Computed values

formula; symmetry; system; theory; remark; result
In₉Sn₂Bi; P4/mmm; neutral V(In) (site 1 of 4), 24-atom cell; hybrid DFT (HSE06); -; density of states within about 0.4 eV of the Fermi level 0.490 states/eV per atom
Zr₂TiC; P-6m2; -; DFT (LDA); doubtful: the average over energy may be far from the value at the Fermi level itself, and can even change the other way; density of states within about 0.4 eV of the Fermi level 0.881 states/eV per atom
TbAgTe₂; P-42₁m; -; TASK; not the ground state; net magnetic moment 1.50 μB per atom
Y₂SnTe₄; C2/m; (001)-oriented surface, 13.5 Å film; r²SCAN+D3(BJ)-ATM; -; calculated band gap 0.75 eV
ScTi₅Co₆; Immm; neutral Co(Ti) (site 2 of 3), 24-atom cell; DFT (PBEsol); -; "density of states within about 0.4 eV of the Fermi level 0.918 states/eV per atom; net spin moment of the cell 0.000 μB; largest spin moment on one atom 0.000 μB"
MgYLuNi₉; R3m; -; PBEsol+DMFT; -; "largest lasting moment of a d shell in the paramagnet 0.162 μB; largest instantaneous moment of a d shell 1.014 μB; mass enhancement of the quasiparticles 1.672"
V₂Ir₃Al; P4/mmm; Sn(Al), 1 in 4; MS-PBEl; -; density of states within about 0.4 eV of the Fermi level 0.754 states/eV per atom
FePd₂Zn; P4/mmm; (110)-oriented surface, 5.9 Å film; WC; -; "density of states within about 0.2 eV of the Fermi level 0.624 states/eV per atom; spin polarisation near the Fermi level -59.48 %; largest spin moment on one atom 3.360 μB"
Ba₅ZnIn₂; Pbam; (010)-oriented surface, 14.1 Å film; hybrid DFT (HSE06); -; work function 2.05 eV
CdGa2Se2Te2; C2; neutral Te-on-Se antisite, 35-atom cell; hybrid DFT (HSE06); -; "calculated widest gap near the Fermi level 1.979 eV; calculated gap between filled and empty levels 1.979 eV"
Hf₂CoGe₂; Cmmm; -; DFT (PBEsol); -; density of states within about 0.4 eV of the Fermi level 0.468 states/eV per atom
fergusonite lanthanum niobate; -; Ir(Nb), 1 in 4; DFT (PBEsol); doubtful: the result may have an error that comes from the set-up or the analysis; largest spin moment on one atom 0.857 μB